We ran HSE06 on Ac2Mg3N4 (P-3m1) and found that its calculated min. direct gap is 1.94 eV.

When KTi2F6 (P4/nmm, tetragonal) is calculated with r²SCAN, the maximum atomic magnetic moment μ_max is 1.15 μ_B, the magnetisation μ0M is 0.26 T and the E(lowest non-FM order) − E(FM) is 5 meV per magnetic atom.

We ran HSE06 on BaAuI3 (P4/nmm, tetragonal) and found that its net magnetic moment μ is 0.00 Bohr magnetons per atom.

When Nb2VC2 (R3m, rhombohedral) is calculated with r²SCAN, the mass per unit volume is 7.17 g/cc, the cohesive energy (E_coh) is 7.14 eV/atom and the density of states at the Fermi energy is 0.42 per eV per atom.

We ran r²SCAN on ScInF6 (R-3) and found that its calculated min. direct gap is 6.91 eV.

We ran r²SCAN on NiSiS (Pca21, orthorhombic) and found that its calculated band gap is 0.56 eV.

When BaCuF5 (C2/c, monoclinic) is calculated with r²SCAN, the largest altermagnetic band splitting is 0.11 eV, the average altermagnetic spin splitting is 0.022 eV and the stabilization energy of the best altermagnetic state over the best non-altermagnetic state is 0.3 meV per magnetic atom.

When CaHfO3 (R3c, rhombohedral) is calculated with r²SCAN, the calculated band gap is 5.33 eV.

When Rh11Pt7B2 (Pm, monoclinic) is calculated with r²SCAN, the atomic volume is 13.6 Å³ per atom.

When LaTh2FeSb6 (C2, monoclinic) is calculated with r²SCAN, the maximum atomic magnetic moment μ_max is 2.66 μ_B, the magnetisation μ0M is 0.00 T, the absolute DOS spin polarization at EF is 0.0 % and the E(lowest non-FM order) − E(FM) is -70 meV per magnetic atom.

When pyrite-type PtO2 is calculated with a learned potential, harmonic, on a structure that the potential relaxed and DFT didn't, the wavenumber of the lowest-lying q = 0 optical phonon computed with an ML potential (negative for an unstable mode) is 178 cm^-1, the MLIP highest zone-center phonon frequency without the non-analytical correction is 739 cm^-1, the lowest cell-doubling zone-boundary phonon frequency (MLIP, imaginary modes shown as negative) is 123 cm^-1, the wavenumber of the largest imaginary mode from a machine-learned force field (written as negative, 0 if absent) is 0 cm^-1, the highest phonon frequency from a machine-learned interatomic potential is 759 cm^-1 and the first moment of the normalised phonon DOS from a machine-learned potential is 437 cm^-1. As measured, PtO2 (α, P-3m1) has a highest zone-centre phonon of 560 cm⁻¹ (Eg, highest of Raman-active modes only, Raman scattering).

We ran r²SCAN+rVV10 on CsHSe (R3m) and found that its formation enthalpy is -0.85 eV/atom. Experiment gives CsHSe (Pm-3m) a formation enthalpy of -0.53 eV/atom (298 K).